At the r2SCAN+rVV10 level, one H2S molecule on free-standing graphene with a six-atom hole (one ring) whose 6 rim atoms are replaced by O shows a zero-point energy correction at the permeation transition state relative to the free gas of 0.087 eV.
According to r2SCAN+rVV10, one He atom on free-standing pristine monolayer 1T-HfS2 (remark: bonds of the sheet break open) has a zero-point energy correction at the permeation transition state relative to the free gas of 0.083 eV.